Calculated properties

amorphous HfO<sub>2</sub> surface with an OH density of 6.7 nm⁻², methoxo(methyl)bis(methylcyclopentadienyl)hafnium adsorbed on a full inhibitor layer of ethanol (bound by EtOH + OH* → C2H5O* + H2O; 5.9 per nm²), less one molecule per cell,, in-plane cell area 1.19 nm² / r²SCAN+rVV10 (remark: one patch of a glass that a learned potential made) / shortest distance from the molecule's H to the surface's Hf: 2.69 Å / height of the precursor's Hf above the undisturbed layer's top heavy atom: 0.3 Å / net Bader charge of the adsorbed molecule: 0.00 e